Simulation summary

## InP (F-43m), Ga on P's site at the In core of the 30° Shockley partial, Burgers vector 1/6⟨112⟩, line along ⟨110⟩, glide plane (111), core structure: glide set, with its core atoms paired along the line, one defect per 16.7 Å of line
HSE06 on r²SCAN geometries results
remark: not checked against measurements
most stable charge state at the dislocation core with the Fermi level 65% of the way up the gap: 0.00 e
stable q (bulk site, EF 65% of the way from VBM to CBM): -1 e
charge transition level ε(+1/0) in the bulk, relative to the VBM: 0.52 eV
charge transition level ε(0/-1) in the bulk, relative to the VBM: 0.77 eV
charge transition level ε(-1/-2) in the bulk, relative to the VBM: 1.09 eV

## Si (No. 227), interstitial V in the core of the full 60° dislocation, Burgers vector 1/2⟨110⟩, line along ⟨110⟩, glide plane (111), core structure: glide set, with a 5/7 ring and its core atoms paired along the line, one defect per 15.4 Å of line
HSE06 on r²SCAN geometries results
remark: not checked against measurements
thermodynamically stable defect charge state at the core, midgap Fermi level: 1 e
most stable charge state in the bulk with the Fermi level at mid-gap: 1 e
ε(+2/+1) − E_VBM,bulk at the core: 0.43 eV
charge transition level ε(+2/+1) in the bulk, relative to the VBM: 0.44 eV
charge transition level ε(+1/0) in the bulk, relative to the VBM: 1.00 eV

## Fe interstitial in a-InGaZnO4, EF at midgap
r²SCAN results
remark: not checked against measurements; a learned potential made the glass
stable charge state q: 3 e

## Rh interstitial in a-Al2SiO5, EF at midgap
DD-PBE0 on r²SCAN geometries results
remark: not checked against measurements; a learned potential made the glass
stable charge state q: 1 e

## isolated Co atom dissolved in sp²-bonded a-BN, EF at midgap
DD-PBE0 on r²SCAN geometries results
remark: not checked against measurements; the glass is a bond-switching model; no lower charge was tried; the guest binds to a flaw of the glass in some cells
stable charge state q: -1 e

## an extra Ag atom in amorphous Al3O3N, Fermi level at mid-gap
r²SCAN+rVV10 on r²SCAN geometries results
remark: not checked against measurements; a learned potential made the glass
stable charge state q: 1 e

## an extra Mg atom in amorphous Zn2SiO4, Fermi level at mid-gap
PBEsol on r²SCAN geometries results
remark: not checked against measurements; a learned potential made the glass
stable charge state q: 2 e

## Y interstitial in a-ZrO2, EF at midgap
r²SCAN results
remark: not checked against measurements; a learned potential made the glass
stable charge state q: 3 e

## extra Ni atom in phosphosilicate glass with one P to eight Si, EF at midgap
PBEsol on r²SCAN geometries results
remark: not checked against measurements; the glass is a bond-switching model
stable charge state q: 1 e

## an extra Ir atom in amorphous SiO2 of ordinary density, built by bond switching, Fermi level at mid-gap
HSE06 on r²SCAN geometries results
remark: not checked against measurements; the glass is a bond-switching model
stable charge state q: 0.00 e

## SiC (No. 186), interstitial N atom at an edge-type threading dislocation (a-type), 4H polytype, b = 1/3⟨11-20⟩, line direction [0001], slip plane (1-100), lowest-energy core found, defect spacing 10.1 Å along the line
HSE06 on r²SCAN geometries results
remark: not checked against measurements
thermodynamically stable defect charge state at the core, midgap Fermi level: 0.00 e
most stable charge state in the bulk with the Fermi level at mid-gap: 0.00 e
ε(0/-1) − E_VBM,bulk at the core: 1.78 eV
charge transition level ε(+3/+1) in the bulk, relative to the VBM: 0.56 eV
charge transition level ε(+1/0) in the bulk, relative to the VBM: 0.92 eV
charge transition level ε(0/-1) in the bulk, relative to the VBM: 2.06 eV

## Sc interstitial in a-La2O3, EF at midgap
PBEsol on r²SCAN geometries results
remark: not checked against measurements; a learned potential made the glass; this method may prefer other sites
stable charge state q: 3 e

## C (No. 227), C_i at the 30° Shockley partial, Burgers vector 1/6⟨112⟩, line along ⟨110⟩, glide plane (111), core structure: glide set, with its core atoms paired along the line, one defect per 10.1 Å of line
HSE06 on r²SCAN geometries results
remark: not checked against measurements
thermodynamically stable defect charge state at the core, midgap Fermi level: 0.00 e
most stable charge state in the bulk with the Fermi level at mid-gap: 0.00 e
ε(+1/0) − E_VBM,bulk at the core: 0.56 eV
ε(0/-1) − E_VBM,bulk at the core: 3.76 eV
ε(-1/-2) − E_VBM,bulk at the core: 4.53 eV
charge transition level ε(+1/0) in the bulk, relative to the VBM: 1.13 eV

## GaAs (No. 216), silicon on the arsenic sublattice at the As-core Lomer dislocation, Burgers vector 1/2⟨110⟩, line along ⟨110⟩, glide plane (001), core structure: 5/7 ring, one defect per 16.0 Å of line
HSE06 on r²SCAN geometries results
remark: not checked against measurements; the crystal between the cell's cores is strongly sheared
most stable charge state at the dislocation core with the Fermi level 47% of the way up the gap: -1 e
stable q (bulk site, EF 47% of the way from VBM to CBM): -1 e

## added Cr atom in a-SiCN:H (H content 39 at.%), EF at midgap
HSE06 on r²SCAN geometries results
remark: not checked against measurements; the glass is a bond-switching model; no lower charge was tried
stable charge state q: 0.00 e

## an extra Ni atom in amorphous SnO2, Fermi level at mid-gap
r²SCAN+rVV10 on r²SCAN geometries results
remark: not checked against measurements; a learned potential made the glass; charge or spin leaves the guest in some cells
stable charge state q: 2 e